DFT results

## gas-phase fragmentation of ZnCl(OCH₂CF₃) into separated OCH₂CF₃⁺ (isomerized) and ZnCl⁻ ions by inelastic electron scattering
r2SCAN-D4//ωB97X-D3(BJ) results
remark: not checked against measurements
thermochemical threshold at 0 K: 9.45 eV

## zinc blende Al0.67Sc0.33N with B on 12.5% of the cation sites, stress-free, one quasi-random Al26Sc16B6N48 cell
HSE06 on r2SCAN+rVV10 geometries results
remark: not checked against measurements
valence band offset relative to the wurtzite phase (anion-aligned): 0.26 eV
CBO with respect to the wurtzite phase (anion-aligned, positive if higher than in wurtzite): -0.26 eV

## pair of neutral As and La atoms in vacuum, lowest electronic state found, classical scattering, repulsive part of the potential, vs. center-of-mass energy
scalar-relativistic CCSD(T) results
remark: not checked against measurements
cross section for momentum transfer at an energy of 100 eV: 5.28 Å²
cross section for momentum transfer at an energy of 300 eV: 3.24 Å²
cross section for momentum transfer at an energy of 1000 eV: 1.76 Å²
cross section for momentum transfer at an energy of 3000 eV: 0.924 Å²

## wurtzite GaN [P6₃mc], W in an interstitial position (Wᵢ), net magnetization 1 μB (q = +5), 0 μB (q = +4)
HISS results
remark: an unsure charge correction; such values missed their lab check
luminescence band width at 0 K for capture of an electron by the defect with charge +5: 0.44 eV

## Mo [Im-3m]
r2SCAN + SOC results
remark: not checked against measurements
ρλ at constant λ: 6.31 ×10⁻¹⁶ Ω m²

## InMe3 adsorbed on bare Ti(0001), coverage 0.84 per nm², reacted: split into InCH3 (on Ti) and 2 × CH3 (on Ti), 2 In-C bonds opened
rev-vdW-DF2 results
remark: the same calculation in r2SCAN+rVV10 missed its lab check; the program warned about an electronic state; other products may be lower
energy change on reactive adsorption of the gas-phase molecule (negative if exothermic): -4.87 eV

## beta-Si₃N₄, C–P complex (CSi–PSi), charge +1, Cs symmetry, atom: the defect's P, with 4 N as neighbours
r²SCAN results
single-atom spring constant k_max along the stiffest direction with all other atoms clamped: 62.8 eV/Å²
on-site force constant along the intermediate principal axis (all other atoms fixed): 40.7 eV/Å²
smallest eigenvalue of the on-site force-constant matrix with all other atoms held fixed: 37.6 eV/Å²

## bare Cu(100), ordered monolayer of the carboxylic acid C7H6O2 (R-COOH → RCOO* + ½ H2, R = phenyl), 3.94 molecules per nm², 2 per cell
r2SCAN+rVV10 on rev-vdW-DF2 geometries results
remark: not checked against measurements
monolayer formation energy per molecule from the uncoated substrate and the vapor (negative values favorable): -1.56 eV
bare-surface work function Φ_0: 4.69 eV

## Hf₀.₅Zr₀.₅O₂:Al (Pca2₁, 6.25% cation-site substitution, 1.56% of O sites vacant for charge balance), (001)-oriented film at -3% biaxial strain, single Hf₁₅Zr₁₅Al₂O₆₃ special quasirandom structure, lowest unconstrained polarization-switching path found for 32 formula units
HSE06 on r2SCAN+rVV10 geometries results
theoretical band gap E_g (at the transition state): 5.17 eV

## amorphous In-Ga mixed oxide with a molar In-to-Ga ratio of 1:5, O atom (bonded to 3 Ga at 1.84 to 1.98 Å) (the 3rd highest in coupling of 4 such), melt-quench model no. 1, without defects
r2SCAN with semicore states results
remark: such values missed their lab check; a learned potential made the glass
¹⁷O quadrupolar coupling constant C_Q: 5.78 MHz

## the gas-phase dissociative ionization e⁻ + WF2(NH2) → WF(NH2)⁺ + F + 2 e⁻
B2GP-PLYP-D3(BJ)//ωB97X-D3(BJ) results
remark: not checked against measurements; a ground state's spin is unsure
thermochemical threshold at 0 K: 13.24 eV

## amorphous multicomponent oxide with In, Ga and Zn cations in a mole ratio of 5:1:3, O atom (of a hydroxyl; neighbours In at 2.19 Å (which has 6 O), In at 2.21 Å (6 O), In at 2.44 Å (6 O); H at 0.966 Å; 0.97 Å from the defect) at interstitial H (charge +1; as a hydroxyl; nearest metals Zn at 2.3 Å, In at 2.6 Å, In at 2.7 Å, In at 2.7 Å and Zn at 3.0 Å), broadening = 1 eV, energy calibrated to expt. ZnO peak
r2SCAN with half a core hole results
remark: such values missed their lab check; a learned potential made the glass
oxygen K-edge photoabsorption onset (defined by σ reaching 0.25 Mb): 533.24 eV
E_centroid (O K-edge XAS, 528–548 eV): 540.06 eV
O K-edge XAS peak position (1st of 3 peaks): 535.0 eV
energy of the 2nd of 3 maxima in the oxygen K-edge X-ray absorption spectrum: 541.7 eV
energy of the 3rd of 3 peaks in the O K-edge XAS spectrum: 546.6 eV

## short-circuited thin-film capacitor of (001)-oriented P4mm PbTiO₃ contacted by the SrO planes of two SrRuO₃(001) electrodes, 17 cation planes thick, ending in TiO2, cubic perovskite SrRuO3 strained to fit the film, abrupt single-domain model, with Al in place of all the outermost cations at its top interface, polarized toward the top interface
LDA on r2SCAN+rVV10 geometries results
remark: not checked against measurements; carriers spilled into the film in r2SCAN+rVV10, so barriers and fields reflect a pinned band edge, not the interface; sensitive to spin in the reference capacitor; carriers spilled into the film in r2SCAN+rVV10, so barriers and fields reflect a pinned band edge, not the interface in the reference capacitor
top-contact Schottky barrier for electrons minus that of the stoichiometric contact: 0.87 eV

## gas-phase reaction Sn(tBu)(NMe2)3 + NH3 → Sn(tBu)(NH2)(NMe2)2 + HNMe2
PBE0-D3(BJ) results
remark: not checked against measurements; the barrier from the reactants' complex may be much higher
enthalpy of activation at 298 K (one step, relative to separated reactants): 33.9 kJ mol⁻¹
Eyring activation entropy of one step at 298 K and 1 bar, with separated reactants as reference: -169 J/(mol K)

## AlN(101̄0) surface carrying 4.3 adsorbed fluorine atoms per nm², with no adsorbates beforehand, reaction HF(g) → F(surface) + 1/2 H2(g), 0.93 nm² surface cell
rev-vdW-DF2//r2SCAN+rVV10 results
remark: not checked against measurements; a rebuilt layer, which a real surface needn't reach
average ΔE of reaction over the coverage range from zero to the present coverage: -1.32 eV

## amorphous Si4O5N2, one CH4 molecule, at one cell's lowest site, centred 2.53 Å from the nearest atom of the undisturbed glass, closest contact H to O 2.20 Å
r2SCAN+rVV10 results
remark: not checked against measurements; a learned potential made the glass
ΔE_sol (free gas → dissolved state, negative if exothermic): -0.01 eV
zero-point energy correction to the solution energy: 0.10 eV

## bare Mo(110) versus amorphous Ta2O5 with 4.7 OH per nm², initial uptake of MoO2Cl2 after the inhibitor pyridine (100 Pa; a full layer wherever it stays), precursor at 10 Pa
transition-state theory on optB88-vdW//r2SCAN+rVV10 (no better than guessing on published processes) results
remark: r2SCAN+rVV10 missed its lab check on sticking probabilities; first steps on ideal surfaces, not a film's selectivity; one patch of a glass that a learned potential made; the slab has a lower form; this approach missed its lab check on selectivity; uptake on Mo(110) is rough; uptake on Ta2O5 may be too high
log10 uptake rate on Mo(110) minus log10 uptake rate on Ta₂O₅ at 250 °C: -3.1
log10 uptake rate on Mo(110) minus log10 uptake rate on Ta₂O₅ at 400 °C: -3.5
log10 uptake rate on Mo(110) minus log10 uptake rate on Ta₂O₅ at 550 °C: -3.6

## gaseous Ru(CO)(PMe3), name: carbonyl(trimethylphosphine)ruthenium
binary-encounter-Bethe (BEB) theory on Hartree-Fock orbitals with an ωB97M-V threshold results
remark: not checked against measurements; Hartree-Fock's electronic state may differ from DFT's; a ground state's spin is unsure
electron-impact total ionization cross section (TICS) at 50 eV: 21.6 Å²
electron-impact total ionization cross section (TICS) at 70 eV: 22.6 Å²
electron-impact total ionization cross section (TICS) at 100 eV: 22.0 Å²
electron-impact total ionization cross section (TICS) at 200 eV: 17.5 Å²
electron-impact total ionization cross section (TICS) at 500 eV: 10.3 Å²
electron-impact total ionization cross section (TICS) at 1000 eV: 6.25 Å²

## the reaction CH2NCH2* → CH2NCH* + H* on Si-terminated tetragonal MoSi2(112)
rev-vdW-DF2 results
remark: this method missed its lab check
activation energy (E_a) relative to the adsorbed reactant state: 1.14 eV

## t-phase Hf₀.₅Zr₀.₅O₂ (P42/nmc) with 6.25% Ca (cation-site basis) and 3.12% compensating O vacancies (O-site basis), -2% biaxial strain relative to the polar phase's (111) plane, lowest-energy orientation for this phase, one Hf₁₅Zr₁₅Ca₂O₆₂ SQS cell
r2SCAN+rVV10 results
remark: the tetragonal cell is distorted, and is tetragonal only on average
density: 7.986 g/cm³
effective frequency of the polar phonons: 296 cm-1

## perovskite SrTiO3 with 1 Zr for Ti in 4 formula units, (111) film at -2% biaxial strain, space group P1
DFT-LDA results
remark: not checked against measurements; for one orientation of the dopants
total-energy difference (strained minus stress-free cell): 48.4 meV per formula unit
average in-plane stress (tensile positive): -6.7 GPa

## gaseous SiMe2(NHMe), name: dimethyl(methylamido)silicon
binary-encounter-Bethe (BEB) theory on Hartree-Fock orbitals with an ωB97M-V threshold results
remark: not checked against measurements
k_ion (Maxwellian electrons, k_BT = 2 eV): 9.5e-16 m³/s
k_ion (Maxwellian electrons, k_BT = 3 eV): 4.7e-15 m³/s
k_ion (Maxwellian electrons, k_BT = 5 eV): 2.3e-14 m³/s
k_ion (Maxwellian electrons, k_BT = 10 eV): 1.1e-13 m³/s

## amorphous SiO₂ surface with an OH density of 4.1 nm⁻², reaction O-H* + SiMe2(C2H4CF3)(NMe2) → O-SiMe2(C2H4CF3)* + HNMe2 (SiMe2(C2H4CF3)(NMe2) = (dimethylamino)dimethyl(3,3,3-trifluoropropyl)silane), supercell area 1.45 nm², p_gas = 10 Pa
transition-state theory on ωB97M-V//r2SCAN+rVV10 results
remark: not checked against measurements; one patch of a glass that a learned potential made; the slab has a lower form
Arrhenius activation energy of the gaseous product's desorption step, 250 °C: 0.37 eV
base-10 logarithm of the product desorption rate constant in s⁻¹ at 250 °C: 12.2

## Rh [Fm3̄m], substrate-free layer, 1.35 nm thick, parallel to the (110) plane, 10 monolayers
r²SCAN results
remark: this method missed its lab check on elements' work functions; magnetic here, unlike the bulk, perhaps spuriously
work function Φ: 4.64 eV